DFT results

r2SCAN run on Ni3 Sc1 (R-3m) finished: free-carrier plasma frequency = 2.88 eV, Fermi velocity v_F (rms) = 2.25 ×10⁵ m/s, ρ_0 × λ = 15.6 ×10⁻¹⁶ Ω m², ω_p,min = 2.38 eV, ħω_p (max) = 3.10 eV, ρλ product along the best axis = 14.0 ×10⁻¹⁶ Ω m²
r2SCAN run on Eu1 Rh6 Si4 (P-6m2) finished: free-carrier plasma frequency = 2.96 eV, Fermi velocity v_F (rms) = 2.87 ×10⁵ m/s, ρ_0 × λ = 20.3 ×10⁻¹⁶ Ω m², ω_p,min = 2.84 eV, ħω_p (max) = 3.18 eV, ρλ product along the best axis = 18.7 ×10⁻¹⁶ Ω m²
r2SCAN run on La1 Mg2 Ni9 (R-3m) finished: free-carrier plasma frequency = 3.05 eV, Fermi velocity v_F (rms) = 2.67 ×10⁵ m/s, ρ_0 × λ = 16.3 ×10⁻¹⁶ Ω m², ω_p,min = 2.74 eV, ħω_p (max) = 3.20 eV, ρλ product along the best axis = 15.2 ×10⁻¹⁶ Ω m²
r2SCAN run on C1 P3 Sc8 Te4 (R-3m) finished: free-carrier plasma frequency = 3.00 eV, Fermi velocity v_F (rms) = 4.25 ×10⁵ m/s, ρ_0 × λ = 24.2 ×10⁻¹⁶ Ω m², ω_p,min = 1.82 eV, ħω_p (max) = 3.44 eV, ρλ product along the best axis = 18.4 ×10⁻¹⁶ Ω m²